{"formula": "V_O + F near the interface of a-HfO2 on a-InGa3Zn2O8", "case": "6.3 Å into the amorphous InGa3Zn2O8 from interface 1", "xc": "DFT-r2SCAN", "remark": "one site in one model; a nearby site is lower; a lower state of another sort isn't counted; a lower structure may be missing; includes a wider rearrangement of the stack; not checked against measurements", "binding energy (positive if bound) relative to interstitial F 5.4 Å into the amorphous InGa3Zn2O8 (Fermi level at the VBM of amorphous InGa3Zn2O8) [eV]": 1.62, "binding energy (positive if bound) relative to interstitial F 5.4 Å into the amorphous InGa3Zn2O8 (Fermi level at mid-gap of amorphous InGa3Zn2O8) [eV]": 3.06}